When Ti2Ni2Sn [No. 136] is calculated with r²SCAN (remark: metallic, and in good metals electrons carry most of the heat), the bulk over shear modulus is 1.98, the longitudinal sound speed is 5.93 km/s, the transverse sound speed is 3.26 km/s, the mean sound speed is 3.63 km/s, the Debye temperature is 441 K and the minimum lattice thermal conductivity is 1.2 W/(m K).
When Li2Pb3ZrSe6 [C2/m] is calculated with r2SCAN+rVV10, the mean Bader charge (Li) is 0.91 e, the mean Bader charge (Pb) is 0.96 e, the mean Bader charge (Zr) is 2.05 e and the mean Bader charge (Se) is -1.12 e.